Simulation summary

Compound & System & Method & ⟨ε^S⟩, static relative permittivity & Lowest principal clamped static permittivity ε^S & Middle principal static relative permittivity at fixed strain & Largest principal static dielectric constant at fixed strain \\
\hline
monoclinic (P21/c) ZrO2 with Mg on 6.25% of the cation sites and compensating vacancies on 3.12% of the O sites & stress-free, one quasi-random Zr30Mg2O62 cell & GGA-PBEsol & 19.6 & 16.9 & 20.4 & 21.5 \\